Calculations on Cd$_2$Al$_2$Se$_5$ (P$\bar{3}$m1) with rVV10 yield a min. optical phonon freq. at Γ (imag. as negative) of 33.13 cm⁻¹. With DFT (PBEsol), we obtain for MnGa12 (Im-3) a min. optical phonon freq. at Γ (imag. as negative) of 82.92 cm⁻¹. With DFT (PBEsol), we obtain for BiSbO$_4$ (Cmc2$_1$) a min. optical phonon freq. at Γ (imag. as negative) of 53.79 cm⁻¹, a direction-averaged optical dielectric constant of 5.633 and a polarization-averaged long-wavelength refractive index of 2.373. With r2SCAN+D3(BJ)-ATM, we obtain for Li$_3$Ag$_2$AuF$_6$ (C2/m) a min. optical phonon freq. at Γ (imag. as negative) of 75.64 cm⁻¹, a direction-averaged optical dielectric constant of 4.084 and a polarization-averaged long-wavelength refractive index of 2.021. Calculations on VB$_2$ (P6$_3$/mmc) with DFT (PBEsol) yield a min. optical phonon freq. at Γ (imag. as negative) of 154.8 cm⁻¹. Calculations on Rb2PoI6 (I4/m) with DFT (r2SCAN) yield a min. optical phonon freq. at Γ (imag. as negative) of 14.29 cm⁻¹. Calculations on CaMgAsBr (P4/nmm) with optB88-vdW yield a min. optical phonon freq. at Γ (imag. as negative) of 23.51 cm⁻¹. With DFT (LDA), we obtain for TiPdNiSn (F$\bar{4}$3m) a min. optical phonon freq. at Γ (imag. as negative) of 86.46 cm⁻¹. With DFT (PBEsol), we obtain for monoclinic Au₃Br₃Cs₃KRb₂ (Cm) (in the Cs₃KRb₂Au₃Cl₃ lattice) a min. optical phonon freq. at Γ (imag. as negative) of 26.79 cm⁻¹, a direction-averaged optical dielectric constant of 3.417 and a polarization-averaged long-wavelength refractive index of 1.849. Calculations on Pb$_2$AlTaO$_6$ (Fm$\bar{3}$m) with SevenNet-0 (machine-learned potential) yield a min. optical phonon freq. at Γ (imag. as negative) of -38.17 cm⁻¹. Calculations on ordered Hg$_{0.5}$Cd$_{0.5}$Se (R3m) with rev-vdW-DF2 yield a min. optical phonon freq. at Γ (imag. as negative) of 13.03 cm⁻¹. With hybrid DFT (HSE06), we obtain for CaAg3Ga2 (Cmmm) (-2% biaxial strain in the (001) plane) a min. optical phonon freq. at Γ (imag. as negative) of 47.42 cm⁻¹.